compound, space group, system, method, remark, ΔE(*O) − ΔE(*OOH) (GGA-RPBE) [eV]
Pd6S, #163, -, RPBE, −2.26 eV on another face, -2.85
eta6-Cu5Sn4, C2, -, RPBE, −2.61 eV and −2.78 eV on other faces, -2.94
ScPtCu2, #59, slab: large, RPBE, −3.74 eV on another face, -3.21